Simulation summary

r²SCAN run on Sc4Co3 (R-3m, rhombohedral) finished: bulk modulus B = 100 GPa
rev-vdW-DF2 run on LuSeCl (Pmmn, orthorhombic) finished: bulk modulus B = 28 GPa
GGA-PBEsol run on FeMoSe4 (P2/c, monoclinic) finished: bulk modulus B = 117 GPa
PET-OMat-S (machine-learned potential) run on Zr3Ge (Pm-3n, cubic), fixed Nb3Ge cell finished: bulk modulus B = 187 GPa
r²SCAN run on RbInAsH (P6_3mc, hexagonal) finished: bulk modulus B = 30 GPa
GGA-PBEsol run on U2Ru2Ga (P4/mbm, tetragonal) finished: bulk modulus B = 175 GPa
PET-MAD-S 1.6 (machine-learned potential) run on LiRa2ReO6 (Fm-3m) finished: bulk modulus B = 54 GPa
PET-OMat-S (machine-learned potential) run on Sn4Zr4CN (C2/m, monoclinic) finished: bulk modulus B = 94 GPa
HSE run on BaCa2Sn (Cmcm, orthorhombic) finished: bulk modulus B = 23 GPa
r²SCAN run on UIrSb (F-43m, cubic) finished: bulk modulus B = 132 GPa
PET-OMat-S (machine-learned potential) run on Na3BrI2 (Imm2) finished: bulk modulus B = 12 GPa
GGA-PBEsol run on MgAgZn2Te4 (Ama2, orthorhombic) finished: bulk modulus B = 46 GPa
GGA-PBEsol run on Re3Pt12Cu (P4/mmm, tetragonal) finished: bulk modulus B = 299 GPa
PET-OMat-S (machine-learned potential) run on Ga3AlBP5 (R3m, rhombohedral) finished: bulk modulus B = 86 GPa
PET-OMat-S (machine-learned potential) run on ordered ZnGe0.5Si0.5N2 (I-42m, tetragonal) finished: bulk modulus B = 179 GPa
r²SCAN run on Mn2Rh3Ge (P6_3/mmc, hexagonal) (remark: not the ground state) finished: bulk modulus B = 169 GPa
PET-MAD-S 1.6 (machine-learned potential) run on YNbCN (P-6m2, hexagonal) finished: bulk modulus B = 199 GPa
SevenNet-l3i5 (machine-learned potential) run on IrIn2BiO8 (Cmmm, orthorhombic) finished: bulk modulus B = 157 GPa
PET-OMat-S (machine-learned potential) run on Mn3Co3Pt2Ni2 (P4mm, tetragonal) finished: bulk modulus B = 180 GPa
r²SCAN run on CrRuGa (P3m1) finished: bulk modulus B = 179 GPa
HSE run on CsIF (I4/mmm, tetragonal) finished: bulk modulus B = 18 GPa
HSE run on Pt2CuAl (Cmmm, orthorhombic) finished: bulk modulus B = 207 GPa
MACE-MPA-0 (machine-learned potential) run on CaCdPH (P63mc) finished: bulk modulus B = 51 GPa
r²SCAN run on Y4Ir7Pb6 (Im-3m, cubic), fixed Y4Ir7Ge6 cell finished: bulk modulus B = 309 GPa